beta-gallium sesquioxide, O–O complex (O_i–O_i), charge -1, spin 1/2, about Ci symmetry, nucleus: Ga with 4 O at 1.84 to 1.88 Å, 2.48 Å from the atom with the most spin, mean of 2 alike / PBEsol on HSE06 geometries (remark: this charge is never the stable one; the isotropic part lacks core polarization) / ⁶⁹Ga isotropic hyperfine coupling: -5.88 MHz / axial hyperfine coupling constant b of ⁶⁹Ga (with A∥ = a + 2b): 0.96 MHz
indium gallium zinc oxide (P2/m), Pt substitutional on Ga (PtGa), Ga and Zn ordered in rows, charge 0, spin 1/2, about Cs symmetry, nucleus: Ga with 5 O at 1.88 to 2.14 Å, 5.46 Å from the atom with the most spin / hybrid DFT (HSE06) (remark: the isotropic part lacks core polarization) / ⁶⁹Ga isotropic hyperfine coupling: 7.54 MHz / axial hyperfine coupling constant b of ⁶⁹Ga (with A∥ = a + 2b): 0.44 MHz
wurtzite gallium mononitride, N self-interstitial (N_i), charge 0, spin 1/2, about Cs symmetry, nucleus: Ga with 4 N at 1.90 to 1.93 Å, 1.9 Å from the atom with the most spin / PBEsol on HSE06 geometries (remark: the isotropic part lacks core polarization) / ⁶⁹Ga isotropic hyperfine coupling: -63.2 MHz / axial hyperfine coupling constant b of ⁶⁹Ga (with A∥ = a + 2b): -3.43 MHz
zinc-blende gallium monophosphide, P self-interstitial (P_i), charge 0, spin 1/2, about Cs symmetry, nucleus: Ga with 4 P at 2.33 to 2.41 Å, 2.78 Å from the atom with the most spin, mean of 2 alike / r2SCAN on HSE06 geometries (remark: the isotropic part lacks core polarization; in a test radical the isotropic part was over 25% off the all-electron value) / ⁶⁹Ga isotropic hyperfine coupling: 18.7 MHz / axial hyperfine coupling constant b of ⁶⁹Ga (with A∥ = a + 2b): -3.14 MHz